| Crystal | Case | Functional | Remark | Zinc-67 quadrupolar coupling C_Q [MHz] | η (EFG) |
|---|---|---|---|---|---|
| amorphous InGaZnO4 (cooled at 270 K/ps) | Zn atom (neighbours O at 1.86, 1.88 and 1.89 Å; nearest metal Zn at 3.09 Å; 2.22 Å from the defect) at an O vacancy (charge +2; the missing O was bonded to 1 Ga and 2 Zn; nearest metals Zn at 2.2 Å, Zn at 2.4 Å, Ga at 2.5 Å, Ga at 2.7 Å and Ga at 2.7 Å) | LAK on r2SCAN geometries | such values missed their lab check; a learned potential made the glass; includes a lasting rearrangement of the glass | 60.7 | 0.06 |